Crystal & Case & Theory & Remark & Shortest B-W distance [Å] & Bader charge of the B solute [e] & Expansion normal to the boundary, relative to the clean one [Å] \\
\hline
boron at the Σ17 (530) symmetric grain boundary with tilt axis [001] in body-centred cubic tungsten & interstitial site, solute coverage 3.42 atoms/nm² & r2SCAN meta-GGA & the solute changed the boundary's structure & 2.30 & -1.09 & 0.10 \\